Calculated properties

We ran DFT-HSE06 on a Nb-on-Zr substitution neighboring H at an interstitial site ($\mathrm{Nb_{Zr}}$–$\mathrm{H_{i}}$) in monoclinic zirconia (P2$_1$/c, no. 14) (charge -1, spin 1/2, about C1 symmetry, nucleus: H with 1 Nb at 1.77 Å and 1 Zr at 2.25 Å, part of the defect, 1.77 Å from the atom with the most spin) and found that its ¹H isotropic hyperfine coupling constant is -41.1 MHz, its ¹H dipolar hyperfine coupling T (A∥ = a$_{iso}$ + 2T) is 8.94 MHz, its net unpaired spin inside the atomic Voronoi polyhedron is -0.004 electrons and its s contribution to the site's PAW-sphere spin magnetisation is -0.011 electrons.

When a Zr-on-Al substitution neighboring H at an interstitial site ($\mathrm{Zr_{Al}}$–$\mathrm{H_{i}}$) in corundum (alumina) (charge -1, spin 1/2, about C1 symmetry, nucleus: H with 1 Al at 1.68 Å and 1 Zr at 1.77 Å, part of the defect, 1.77 Å from the atom with the most spin) is calculated with DFT-HSE06, the ¹H isotropic hyperfine coupling constant is -22.4 MHz, the ¹H dipolar hyperfine coupling T (A∥ = a$_{iso}$ + 2T) is 7.20 MHz, the net unpaired spin inside the atomic Voronoi polyhedron is 0.054 electrons, the s contribution to the site's PAW-sphere spin magnetisation is -0.005 electrons and the net p-electron spin within the atom's projector augmented-wave sphere is 0.001 electrons.